Simulation summary

orthorhombic Mg3MnFe2Pt6 (space group Cmmm, no. 65) was studied in PBEsol+DMFT (remark: not the ground state), where its max. long-lived d moment (PM state) equals 3.941 Bohr magnetons and its largest instantaneous d-shell moment m_inst equals 4.042 Bohr magnetons. Within PBEsol+DMFT, orthorhombic FeAs2O (space group Pmc2_1, no. 26) (under uniaxial strain of -2.4% in the [100] direction) is found to have a max. long-lived d moment (PM state) of 3.760 Bohr magnetons and a largest instantaneous d-shell moment m_inst of 3.801 Bohr magnetons.